We ran HSE06 (partly with r2SCAN force constants) + T-matrix and Boltzmann transport on interstitial Ti in 3C-SiC in F-43m (charge +4, no free-carrier scattering, 1e20 defects/cm³) (remark: the same calculation in r2SCAN missed its lab check on dopants that give free carriers; the defect's scattering is probably a little low; may not be converged in the phonon mesh; from a small supercell, whose images affect the defect strongly) and found that its LTC at 300 K with the defect modelled as massless and altering only the interatomic force constants is 282 W m⁻¹ K⁻¹.